Computed values

| formula | case | method | remark | energy of the adsorbed system relative to the separated surface and adsorbate [eV] |
|---|---|---|---|---|
| adsorbate-free Si(001)-(2×1) | reaction GaCH3(g) → GaCH3* (adsorption of a growth species), 2.36 nm² cell | rev-vdW-DF2//r2SCAN+rVV10 | not checked against measurements | -2.14 |